Simulation summary

GGA-PBEsol predicts that Ti2CGe MAX phase (space group P63/mmc) ((10-10) plane strained biaxially by +1%) has a density of states within about 0.2 eV of the Fermi energy of 0.401 states/eV per atom, a strain-induced change in total energy of 2.802 meV/atom and a ⟨σ_∥⟩ (tension positive) of 3.387 GPa.

HSEsol predicts that BaCa4Cd (space group P4/mmm) ((001) biaxial strain, ε_∥ = +3%, ε_⊥ = 0) has a density of states within about 0.2 eV of the Fermi energy of 0.938 states/eV per atom.

GGA-PBEsol gives Zr3Cu2 (space group I4/mmm) a density of states within about 0.2 eV of the Fermi energy of 0.746 states/eV per atom.

r2SCAN+SOC predicts that WAs2 (space group C2/m) (+2.4% biaxial strain in the (010) plane) has a density of states within about 0.2 eV of the Fermi energy of 0.373 states/eV per atom.

r2SCAN+SOC predicts that Ti2RhPtGa2 (space group P-6m2) has a density of states within about 0.2 eV of the Fermi energy of 0.567 states/eV per atom.

r2SCAN+rVV10 predicts that RuNiAgAl2 (space group I4mm) ((001) biaxial strain, ε_∥ = +2.25%, ε_⊥ = 0) (remark: doubtful: the average over energy may be far from the value at the Fermi level itself, and can even change the other way) has a density of states within about 0.2 eV of the Fermi energy of 0.390 states/eV per atom.

r2SCAN meta-GGA gives Sc3CuIn3Si2 (space group P-62m) a density of states within about 0.2 eV of the Fermi energy of 0.532 states/eV per atom.

HSE06 hybrid DFT gives FeRh3Al2 (space group P4/mmm) (uniaxial ε_[100] = +3%, ε_⊥ = 0) a density of states within about 0.2 eV of the Fermi energy of 0.205 states/eV per atom, a spin polarization ratio near the Fermi energy of -16.82 %, a highest spin magnetic moment among all atomic sites of 3.686 μ_B, a strain-induced change in total energy of 7.730 meV/atom and an axial stress under uniaxial loading (tensile positive) of 8.489 GPa.

GGA-PBEsol predicts that body-centered tetragonal In has a density of states within about 0.2 eV of the Fermi energy of 0.452 states/eV per atom, a mean Fermi velocity ⟨v_F⟩ of 15.01 10⁵ m/s, an elastic stiffness constant C11 of 42.65 GPa, an elastic stiffness constant C12 of 47.91 GPa, an elastic stiffness constant C13 of 43.35 GPa and an elastic stiffness constant C33 of 44.35 GPa. As measured, it has a C11 of 44.5 GPa (single crystal, 293 K), a C12 of 40.06 GPa (tetragonal, single crystal, 300 K, adiabatic), a C13 of 40.5 GPa (single crystal, 293 K) and a C33 of 45.2 GPa (body-centered tetragonal, single crystal, 298 K, adiabatic).

DFT-LDA predicts that AgCuSi (space group P-6m2) has a density of states within about 0.2 eV of the Fermi energy of 0.293 states/eV per atom and a mean Fermi velocity ⟨v_F⟩ of 8.102 10⁵ m/s.

SCAN gives V2Ta (space group P-3m1) a density of states within about 0.2 eV of the Fermi energy of 1.580 states/eV per atom and a mean Fermi velocity ⟨v_F⟩ of 2.910 10⁵ m/s.

r2SCAN meta-GGA predicts that Sr3AuN (space group Pm-3m) has a density of states within about 0.2 eV of the Fermi energy of 0.519 states/eV per atom, a direction-averaged Drude plasma frequency of 3.182 eV and a ⟨ρλ⟩ (orientational average) of 24.55 10⁻¹⁶ Ω m².

GGA-PBEsol predicts that ZrTa2VSi2 (space group Cm) has a density of states within about 0.2 eV of the Fermi energy of 0.736 states/eV per atom, a shear modulus (VRH average) of 115.8 GPa, a Hill-averaged Young's modulus of 288.6 GPa, a ⟨ρλ⟩ (orientational average) of 13.08 10⁻¹⁶ Ω m², a ν (Hill average) of 0.246 and a longitudinal sound speed in the polycrystalline material of 5.919 km s⁻¹.

BEEF-vdW gives AgTaSe3 (space group Cmcm) a density of states within about 0.2 eV of the Fermi energy of 0.065 states/eV per atom.

GGA-PBEsol gives Sc2NiAl (space group P4/mmm) a density of states within about 0.2 eV of the Fermi energy of 0.604 states/eV per atom, a mean Fermi velocity ⟨v_F⟩ of 3.218 10⁵ m/s, a shear modulus (VRH average) of 45.25 GPa, a Hill-averaged Young's modulus of 117.2 GPa, an elastic stiffness constant C11 of 151.3 GPa and an elastic stiffness constant C12 of 66.86 GPa.

HSE06 hybrid DFT predicts that Mg4PdTl (space group I422) has a density of states within about 0.2 eV of the Fermi energy of 0.296 states/eV per atom.

r2SCAN meta-GGA predicts that BaRh3B2 (space group P6/mmm) has a density of states within about 0.2 eV of the Fermi energy of 0.289 states/eV per atom.

optB88-vdW gives ZrSeTe (space group P63mc) a density of states within about 0.2 eV of the Fermi energy of 0.251 states/eV per atom.

DFT-LDA predicts that SrNiAuZn2 (space group Cmcm) (remark: doubtful) has a density of states within about 0.2 eV of the Fermi energy of 0.505 states/eV per atom.

HSE06 hybrid DFT gives AlHf2Ti (space group P4/mmm) a density of states within about 0.2 eV of the Fermi energy of 0.766 states/eV per atom and a mean Fermi velocity ⟨v_F⟩ of 4.074 10⁵ m/s.

GGA-PBEsol gives NiAl5 (space group P-3m1) a density of states within about 0.2 eV of the Fermi energy of 0.395 states/eV per atom.

GGA-PBEsol gives InB3As4 (space group R3m) (under 10 GPa pressure) a density of states within about 0.2 eV of the Fermi energy of 0.200 states/eV per atom.

GGA-PBEsol predicts that Er3Sb2Te (space group P-3m1) (fixed Y3Sb2Te cell) has a density of states within about 0.2 eV of the Fermi energy of 3.655 states/eV per atom, a spin polarization ratio near the Fermi energy of -95.77 % and a highest spin magnetic moment among all atomic sites of 2.612 μ_B.

WC predicts that Mg2TiCd (space group P4/mmm) (remark: not the ground state) has a density of states within about 0.2 eV of the Fermi energy of 0.878 states/eV per atom, a mean Fermi velocity ⟨v_F⟩ of 3.322 10⁵ m/s, a spin polarization ratio near the Fermi energy of -7.49 % and a highest spin magnetic moment among all atomic sites of 0.657 μ_B.

HSE06 hybrid DFT predicts that alpha-Ta2C (strained +3.6% in shear between [11-20] and [1-100]) has a density of states within about 0.2 eV of the Fermi energy of 0.200 states/eV per atom, a strain-induced change in total energy of 8.322 meV/atom and a τ_shear of 5.815 GPa.

MVS gives Ga3P2Bi (space group P3m1) (fixed Ga3P2Sb cell) a density of states within about 0.2 eV of the Fermi energy of 0.038 states/eV per atom.

GGA-PBEsol gives MoAu8 (space group I4/mmm) a density of states within about 0.2 eV of the Fermi energy of 0.762 states/eV per atom, a spin polarization ratio near the Fermi energy of 5.76 %, a shear modulus (VRH average) of 20.95 GPa, a Hill-averaged Young's modulus of 60.42 GPa, an elastic stiffness constant C11 of 198.6 GPa and an elastic stiffness constant C12 of 152.2 GPa.

rVV10 predicts that Cr2CP2 (space group C2/m) (fixed V2CP2 cell) has a density of states within about 0.2 eV of the Fermi energy of 0.899 states/eV per atom.

HSE06 hybrid DFT predicts that NbTi2InB (space group P4/mmm) (fixed HfTi2InB cell) has a density of states within about 0.2 eV of the Fermi energy of 0.555 states/eV per atom.

optPBE-vdW predicts that LaYPtCu (space group Amm2) (on the lattice of LaYPtPd) has a density of states within about 0.2 eV of the Fermi energy of 0.817 states/eV per atom and a mean Fermi velocity ⟨v_F⟩ of 3.801 10⁵ m/s.

OFR2 gives Ca2PdAu (space group Fm-3m) a density of states within about 0.2 eV of the Fermi energy of 0.475 states/eV per atom and a mean Fermi velocity ⟨v_F⟩ of 6.713 10⁵ m/s.

OFR2 predicts that MgYZn2Ga (space group I-4m2) has a density of states within about 0.2 eV of the Fermi energy of 0.419 states/eV per atom.